First-principles data

DFT (PBEsol) predicts that N at the hcp Ru Σ7(0001) twist boundary (segregant areal density 0.75 nm^-2) (remark: the same calculation in r2SCAN missed its lab check) has a segregation energy at the most favorable segregation site, referenced to the lowest-energy bulk Ru site (negative means segregation is favorable) of -1.51 eV.